Computed values

1. zincblende aluminium phosphide, Rh-for-Al substitution: r2SCAN meta-GGA (remark: this charge state isn't settled) nearest-neighbour distance dNN of Rh (neighbour: P), charge 0 2.30 Å, off-center displacement of Rh (charge state 0) 0.22 Å, nearest-neighbour distance dNN of Rh (neighbour: P), charge -1 2.35 Å, off-center displacement of Rh (charge state -1) 0.01 Å
2. ordered In0.25Al0.75P (P-43m, cubic), Rh-for-Al substitution, chemically ordered alloy: HSE06 hybrid DFT nearest-neighbour distance dNN of Rh (neighbour: P), charge -1 2.31 Å, off-center displacement of Rh (charge state -1) 0.21 Å, nearest-neighbour distance dNN of Rh (neighbour: P), charge -2 2.35 Å, off-center displacement of Rh (charge state -2) 0.08 Å